Computed values

Crystal; Space group; System; Method; Remark; Result
Zr2SSe3; -; sheet; rSCAN; -; electron affinity 5.23 eV
TaIrCuIn; F-43m; -; PBEsol; doubtful: the gap is so narrow that the bands may be inverted; hole mass (harmonic mean over directions) 0.767 m_e
C7H3F2As; P2_1/m; -; r²SCAN+D3(BJ); -; formation energy -0.14 eV per atom
Hf2PtNi; P2_1/m; -; r2SCAN; -; density of states within about 0.2 eV of the Fermi level 0.527 states/eV per atom